HSE03 gives the (10-10) surface of CaMgAl [P-62m] (20.3 Å film) a work function of 3.09 eV.
r²SCAN predicts that Au$_{\mathrm{Pd}}$ in Ta$_3$Pd$_2$ intermetallic [No. 139] (5.56% Au doping) has a density of states within about 0.4 eV of the Fermi level of 0.675 states/eV per atom.
PET-OMat-S+D3(BJ) (machine-learned potential) predicts that In$_4$Ga$_3$As$_4$Sb$_3$ [No. 160] has a formation energy of -0.10 eV per atom.
HSE06 gives a (100) slab of LaAg$_2$Sn$_2$ intermetallic [No. 139] (9.0 Å thick layer) (remark: doubtful) a density of states within about 0.2 eV of the Fermi level of 0.479 states/eV per atom.
PET-MAD-S 1.6 (machine-learned potential) gives a neutral Ta-on-Cu antisite in TaCuGe [Pnma] (24-atom cell, from the pure elements) a formation energy of 0.34 eV.
r2SCAN+rVV10+SOC gives Pb$_{\mathrm{Sn}}$ in tin zirconium niobium sulfide (SnZrNb$_2$S$_8$) [No. 156] (substituted fraction x = 1/4) (remark: doubtful: it includes the strain energy of another functional's geometry) a substitution energy of 1.70 eV.
r²SCAN predicts that Cu substituting for Mg in MgZr2N3 [Pnma] (1 in 8) has a substitution energy of 3.03 eV.
LAK predicts that a (11-20) slab of lithium magnesium hydride (LiMgH$_3$) [No. 148] (5.0 Å thick layer) has a theoretical smallest direct gap of 3.620 eV.
HSE06 predicts that the Cs$_2$SiH$_6$ (11-20) surface [No. 164] (11.5 Å thick layer) has a surface energy of 0.28 J/m².
PET-OMat-S (machine-learned potential) predicts that neutral Li$_{\mathrm{Ca}}$ in lithium calcium arsenide (LiCaAs) [No. 129] (24-atom supercell, elemental reference states) has a formation energy of 1.50 eV.
r2SCAN+rVV10 gives a sheet of VTe2 [R3m] (4 layers) (remark: doubtful) an electron affinity of 5.07 eV.
r2SCAN+D4 predicts that a (11-20) slab of Ag$_3$Cu intermetallic [No. 187] (5.6 Å thick layer) has a density of states within about 0.2 eV of the Fermi level of 0.361 states/eV per atom.
rVV10 gives N$_{\mathrm{S}}$ (site 8 of 8) in hafnium zirconium titanium sulfide (Hf$_2$ZrTiS$_8$) [No. 1] (substituted fraction x = 1/16) (remark: doubtful: it relaxed to a cell whose proportions differ from the given one's by over 8%) a substitution energy of 1.56 eV.
vdW-DF3-opt1 predicts that Ba4AsBr5(100) [#71] (9.7 Å thick film) has an electron affinity of 2.36 eV.
r²SCAN predicts that a (0001) slab of Ru$_2$Co intermetallic [No. 164] (18.9 Å thick layer) (remark: doubtful) has a surface energy of 2.53 J/m².
r²SCAN gives the (001) surface of CaNiGa2 [Cmcm] (10.3 Å film) a surface energy of 1.24 J/m².